r²SCAN gives Nb3Se4 in P63/m an E_f of -1.03 eV atom⁻¹. r2SCAN (on a learned potential's structures, which DFT didn't relax again where its forces were small, with any size correction from that potential's own relaxations) gives Li₂ZrTeO₆ in R3, No. 146 an Em (Cu_i, lowest-barrier path) of 0.218 eV.